{"formula": "Pd7Ti", "sg": "P-6m2, No. 187", "xc": "AM05", "remark": "doubtful: it includes the strain energy of another functional's geometry", "formation energy [eV per atom]": -0.3}
{"formula": "CrO6W", "case": "two-dimensional crystal", "xc": "DFT (PBEsol)", "formation energy [eV per atom]": -1.8}
{"formula": "NiPdRu2Sn4Ta4", "sg": "I-4, No. 82", "xc": "DFT (r2SCAN)", "formation energy [eV per atom]": -0.3}
{"formula": "ScAgP2Se6", "sg": "P-31c", "xc": "rev-vdW-DF2", "formation energy [eV per atom]": -0.5}
{"formula": "Sb9Se4S2", "sg": "P-1", "xc": "DFT (r2SCAN)", "formation energy [eV per atom]": -0.1}
{"formula": "Ge4Ni2TiZr", "sg": "P4mm, No. 99", "xc": "SevenNet-l3i5 (machine-learned potential)", "formation energy [eV per atom]": -0.6}
{"formula": "Ir6PdSn4", "sg": "P3m1, No. 156", "xc": "PET-OMat-S (machine-learned potential)", "formation energy [eV per atom]": 0.0}
{"formula": "AsBiLa2O4Te2", "sg": "Amm2, No. 38", "xc": "SevenNet-l3i5 (machine-learned potential)", "formation energy [eV per atom]": -1.9}
{"formula": "AlRhRuTi", "sg": "F-43m, No. 216", "xc": "RPA@r2SCAN", "formation energy [eV per atom]": -1.0}
{"formula": "Cu6HfY2", "sg": "P6/mmm, No. 191", "xc": "DFT (r2SCAN)", "formation energy [eV per atom]": -0.2}
{"formula": "Y3PtZn2", "sg": "P-3m1", "xc": "vdW-DF", "formation energy [eV per atom]": -0.8}
{"formula": "Lu2Si2O7", "sg": "C2/m", "xc": "DFT (r2SCAN)", "formation energy [eV per atom]": -3.5}
{"formula": "Co2Fe4Pt", "sg": "I4mm, No. 107", "xc": "DFT (r2SCAN)", "formation energy [eV per atom]": -0.2}
{"formula": "GaN4ScY2", "sg": "I-4m2, No. 119", "xc": "DFT (PBEsol)", "formation energy [eV per atom]": -1.4}
{"formula": "Sb3InTe6", "sg": "R3m", "xc": "r2SCAN+D3(BJ)", "formation energy [eV per atom]": -0.2}
{"formula": "CdCsN3O6", "sg": "R3, No. 146", "xc": "DFT (LDA)", "remark": "doubtful: it includes the strain energy of another functional's geometry", "formation energy [eV per atom]": -1.0}